Computed values

compound	symmetry	case	method	calculated band gap [eV]
C2N4O4Te3	C2/c	+3% strain applied along the [100] axis	HSE06+D3	1.3